Computed values

| Formula | Symmetry | Case | Theory | Remark | Result |
|---|---|---|---|---|---|
| α-GeSe | - | Sn_Se | r2SCAN+rVV10 | - | Bader charge of the Sn atom (defect charge +4) 0.76 e; Bader charge of the Sn atom (defect charge +2) 0.66 e |
| H-covered GaN(000-1) | - | neutral Sn atom on Ga's site, H on three top atoms in four, 1.05 nm² cell | r2SCAN+rVV10 | the polar slab has an unscreened field | Bader charge of the Sn atom (in the second atomic layer) 1.95 e; Bader charge of the Sn atom (in the fourth atomic layer) 2.00 e; Bader charge of the Sn atom (in the sixth atomic layer) 1.99 e |
| SnF4(001) surface | - | top Sn atom (originally bonded to 6 F) carrying 3 OH (the surface has 3 F fewer), periodic surface cell, 1.65 nm² in area | r2SCAN+rVV10 | - | Bader charge of the Sn atom 2.77 e; total Bader charge of the ligands -1.85 e; outward displacement of the Sn atom 0.13 Å; length of the Sn atom's shortest bond to the surface 2.08 Å; number of the Sn atom's remaining bonds to the surface 1 |
| InAlP2 | P-4m2, #115 | Sn_In | r²SCAN | - | Bader charge of the Sn atom (defect charge +1) 1.08 e |